First-principles data

Calculations on Zr3TaN (Pm-3m) with r2SCAN meta-GGA yield an electronic density of states near the Fermi level (within about 0.2 eV) of 0.584 states/eV per atom, an arithmetic mean of the Voigt and Reuss shear moduli of 87.27 GPa, a Hill-averaged Young's modulus of 222.0 GPa, an elastic stiffness constant C11 of 252.1 GPa, an elastic stiffness constant C12 of 117.2 GPa and an elastic stiffness constant C44 of 103.7 GPa.

Calculations on SrNiSeO6 (P312) with HSE06 hybrid DFT yield an elastic stiffness constant C33 of 162.4 GPa, an elastic stiffness constant C44 of 47.59 GPa, a Poisson's ratio (Hill) of 0.280, an isotropic aggregate VP of 6.534 km/s, a polycrystalline shear wave velocity of 3.610 km/s and a ΘD (elastic) of 521.0 K.

Calculations on HfZr3Pd2 (P4mm) with PET-OMat-S (machine-learned potential) yield an elastic stiffness constant C44 of 55.86 GPa, a Poisson's ratio (Hill) of 0.346, an isotropic aggregate VP of 4.346 km/s, a polycrystalline shear wave velocity of 2.108 km/s and a ΘD (elastic) of 259.8 K.

Calculations on SrCuO2 (Cmmm) with r2SCAN+D3(BJ)-ATM yield a volume per atom of 13 Å³ per atom.

With Stillinger-Weber (force field), we obtain for Hg3S2Te (I-4m2) an elastic stiffness constant C44 of 24.01 GPa, a Poisson's ratio (Hill) of 0.356, an isotropic aggregate VP of 3.170 km/s, a polycrystalline shear wave velocity of 1.500 km/s and a ΘD (elastic) of 166.2 K.

Calculations on HfSiGe2O8 (Cmm2) with r2SCAN meta-GGA yield an effective mass of electrons of 0.36 m₀.

With GGA-PBEsol, we obtain for fergusonite LaNbO4 (C2/c) a static dielectric constant κ of 24. As measured, LaNbO4 (C2/c) has a static permittivity of 19.3 (ceramic, microwave frequency).

With rVV10, we obtain for Hf3Te2 (I4/mmm) a volume per atom of 26 Å³ per atom.

Calculations on YAu2Ge2 (I4/mmm) (6 GPa) with GGA-PBEsol yield a lowest zone-centre optic mode frequency (negative when imaginary) of 37.11 cm⁻¹.

Calculations on RbLaSnBr6 (P312) (+2% biaxial strain in the (11-20) plane, other dimensions held) with optB86b-vdW yield a computed E_gap of 3.1 eV.

With r2SCAN meta-GGA, we obtain for Sr2Pd3Ge (R-3m) an electronic density of states near the Fermi level (within about 0.2 eV) of 0.417 states/eV per atom, an arithmetic mean of the Voigt and Reuss shear moduli of 24.75 GPa, a Hill-averaged Young's modulus of 67.62 GPa, an elastic stiffness constant C11 of 134.2 GPa, an elastic stiffness constant C12 of 51.27 GPa and an elastic stiffness constant C13 of 60.90 GPa.

With GGA-PBEsol, we obtain for TlAuI2 (C2/m) ([001] axis strained uniaxially by -1%) a computed E_gap of 1.4 eV.

Calculations on Ti2SnN (P63/mmc) with MACE-MPA-0 (machine-learned potential) yield an arithmetic mean of the Voigt and Reuss shear moduli of 87.24 GPa, a Hill-averaged Young's modulus of 214.8 GPa, an elastic stiffness constant C11 of 242.2 GPa, an elastic stiffness constant C12 of 70.45 GPa, an elastic stiffness constant C13 of 78.12 GPa and an elastic stiffness constant C33 of 264.1 GPa.

With rev-vdW-DF2, we obtain for VNb2 (I4/mmm) a volume per atom of 16 Å³ per atom.

Calculations on AcF2I (P-3m1) with r2SCAN+D3(BJ) yield a volume per atom of 24 Å³ per atom.

Calculations on InGa3P3Sb (P3m1) (biaxial ε∥ = -0.8%, (11-20) plane) with HSEsol+SOC yield a strain energy per atom of 1.551 meV per atom and a ⟨σ∥⟩ (tension positive) of -1.358 GPa.

Calculations on LiCuAl2Se4 (I-4) with r2SCAN meta-GGA yield a length of lattice vector a of 5.694 Å, a cell parameter along the c axis of 10.98 Å, a crystallographic density Dx of 4.109 g/cm3 and an average distance from each atom to its closest neighbor of 2.417 Å.

With HSE06 hybrid DFT, we obtain for NbAsS (Immm) ([001] axis strained uniaxially by -1.5%) an electronic density of states near the Fermi level (within about 0.2 eV) of 0.307 states/eV per atom, a strain energy per atom of -8.182 meV per atom and a uniaxial tensile stress (negative in compression) of 0.282 GPa.

Calculations on GeBiTe2Se (C2) (biaxial ε∥ = -0.5%, (001) plane) with r2SCAN+D3(BJ) yield a lowest zone-centre optic mode frequency (negative when imaginary) of 25.51 cm⁻¹.

Calculations on Li4AgCl5 (R3m) with r2SCAN meta-GGA yield a volume per atom of 22 Å³ per atom.

Calculations on AlGaPN (I-4m2) with GAM (remark: doubtful: the cell and its end members may not have kept one structure) yield a mixing energy relative to Ga2PN and Al2PN in the P4/mmm structure of 23.6 meV per atom.

With r2SCAN+SOC, we obtain for ZrW2S6 (C2/m) a computed E_gap of 0.0 eV.

With PET-OMAD-S (machine-learned potential), we obtain for Al3P2As (P3m1) a bulk modulus K of 78 GPa.

With LDA+SOC, we obtain for Sc2YAlN4 (P3m1) a ΘD (elastic) of 518.7 K.

Calculations on Ti4Al3Ag (I4/mmm) with PET-OMAD-S (machine-learned potential) yield an arithmetic mean of the Voigt and Reuss shear moduli of 54.15 GPa, a Hill-averaged Young's modulus of 139.5 GPa, a maximum zone-centre phonon frequency ω_max of the modelled cell of 330.3 cm⁻¹, a mixing energy relative to TiAl and TiAg in the P4/mmm structure of -2.442 meV per atom, a Poisson's ratio (Hill) of 0.288 and an isotropic aggregate VP of 6.054 km/s.

With GGA-PBEsol, we obtain for In4PAs2Sb (P-42m) an arithmetic mean of the Voigt and Reuss shear moduli of 25.20 GPa, a Hill-averaged Young's modulus of 65.40 GPa, an elastic stiffness constant C11 of 76.47 GPa, an elastic stiffness constant C12 of 42.65 GPa, an elastic stiffness constant C13 of 42.77 GPa and an elastic stiffness constant C33 of 76.08 GPa.

Calculations on BaAg2SnS4 (I222) with evGW@r2SCAN yield a computed direct band gap of 2.571 eV.

With HISS, we obtain for SiC (P3m1) ([11-20] axis strained uniaxially by +3%) a computed direct band gap of 4.391 eV, a strain energy per atom of 14.27 meV per atom and a uniaxial tensile stress (negative in compression) of 14.75 GPa. As measured, unstrained SiC (cubic, F-43m) has a smallest direct gap of 6.0 eV (300 K).

Calculations on post-perovskite MgGeO3 (Cmcm) (-1% biaxial strain in the (010) plane) with r2SCAN meta-GGA yield a length of lattice vector a of 2.781 Å, a length of lattice vector b of 9.381 Å, a cell parameter along the c axis of 6.861 Å, a crystallographic density Dx of 5.377 g/cm3, an average distance from each atom to its closest neighbor of 1.921 Å and a minimum first-shell distance around Ge of 1.886 Å. In experiments on unstrained MgGeO3 (ilmenite, R-3), the density is 4.97 g/cm³.

With DD-RSH-CAM, we obtain for CsKNa2Te2 (P4mm) (+2.4% biaxial strain in the (110) plane, other dimensions held) a computed direct band gap of 3.406 eV.

Calculations on Zn2Y2Cu2As3P (Cm) with r2SCANh+SOC yield a volume per atom of 19 Å³ per atom.

With vdW-DF3-opt2, we obtain for L12 Pt3Sn (Pm-3m) a computed E_gap of 0.0 eV.